Computed values

Calculations on tetragonal lutetium nickel aluminum silicide (Lu2NiAl4Si2) in I4/mmm, no. 139 with DFT (r2SCAN) yield a calculated VBM–CBM gap of 0.0 eV.

With AM05, we obtain for hexagonal yttrium silicide (YSi2) in P6/mmm, no. 191 an electronic density of states near the Fermi level (within about 0.2 eV) of 0.579 states/eV per atom and an average Fermi velocity of 7.013 10⁵ m/s.

With MS0, we obtain for monoclinic iron niobium sulfide (FeNb2S6) in Cm, no. 8 (-0.8% uniaxial strain parallel to [010]) (remark: doubtful) a direction-averaged hole mass m_h (harmonic mean) of 1.823 m0.

With PBEsol+DMFT, we obtain for orthorhombic magnesium niobium antimonide (Mg2NbSb3) in Cmcm, no. 63 a max. long-lived d moment (PM state) of 0.197 μ_B, a largest instantaneous d-shell magnetic moment of 1.802 μ_B and a quasi-particle mass in units of the bare band mass of 1.096.

Calculations on monoclinic C8H2F4S4 in C2/m, no. 12 (under an applied pressure of 4.5 GPa) with HSEsol yield a calculated smallest direct gap of 2.789 eV.

With DFT-PBEsol, we obtain for trigonal GeSi3C3Sn in P3m1, no. 156 (ε = -3% along [0001], all other strain components zero) (remark: doubtful) an E_strain of 12.83 meV per atom.

With SCAN, we obtain for cubic intermetallic TiTaMoIr in F-43m, no. 216 an electronic density of states near the Fermi level (within about 0.2 eV) of 0.239 states/eV per atom and an average Fermi velocity of 4.630 10⁵ m/s.

Calculations on tetragonal K2NaSnOF5 in I4mm, no. 107 with DFT-PBEsol yield a conduction-band effective mass of 0.57 m0.

With DFT-PBEsol, we obtain for orthorhombic barium gallium germanide (Ba3Ga2Ge2) in Immm, no. 71 (remark: without LO-TO splitting) a top zone-centre optical mode of 234 cm^-1.

Calculations on rhombohedral Ti2Ta2Ru2Co3Ni3 in R3m, no. 160 with hybrid DFT (HSE06) yield an electronic density of states near the Fermi level (within about 0.4 eV) of 0.802 states/eV per atom.

Calculations on rhombohedral CaZnCdSeO6 in R3, no. 146 (cell parameters taken from CaZnCdTeO6) with DFT (r2SCAN) yield a median optical transition energy of 8.697 eV.

Calculations on V2Re2S3Te5 in P3m1 with r2SCAN+rVV10 (remark: doubtful) yield a volume of 23 Å3/atom.

Calculations on orthorhombic In2TeO6 in Cmce, no. 64 with hybrid DFT (HSE06) yield a calculated VBM–CBM gap of 0.8 eV.

Calculations on rhombohedral Sr4P2ClI in R-3m, no. 166 with DFT-PBEsol yield a volume of 31 Å3/atom.

Calculations on orthorhombic Y4PbPTe2 in Imma, no. 74 with PET-OMAD-S (machine-learned potential) yield an enthalpy of formation of -1.2 eV atom⁻¹.

Calculations on monoclinic Ga2Al2NSb3 in Cm, no. 8 with hybrid DFT (HSE06) yield an enthalpy of formation of -0.2 eV atom⁻¹.